According to r²SCAN, BaFeTe₃ [Cmcm] has a formation enthalpy of -0.8 eV per atom. At the r2SCAN+rVV10 level, SnGeO [P1̄] shows a formation enthalpy of -0.9 eV per atom. According to r²SCAN, Li₂Ru₂Si₂B [I4/mmm] has a formation enthalpy of -0.2 eV per atom. According to r²SCAN, V3Mn2C2 [I4/mmm] has a formation enthalpy of -0.4 eV per atom.